Simulation summary

r²SCAN predicts that orthorhombic CeRu2Al10 [Cmcm, no. 63] has a L* of 80, a colour parameter a* of -1, a colour coordinate b* of 2 and a chroma C* of 2.
r²SCAN predicts that La12Ru3In2 [I4/mmm] has a L* of 82, a colour parameter a* of 1, a colour coordinate b* of 3 and a chroma C* of 3.
r²SCAN gives trigonal TiMn3Ga2C2 [P3m1, no. 156] a L* of 78, a colour parameter a* of -2, a colour coordinate b* of 4 and a chroma C* of 4.
r²SCAN predicts that Cu2TiSn [P63/mmc] has a L* of 78, a colour parameter a* of 2, a colour coordinate b* of 0.00 and a chroma C* of 2.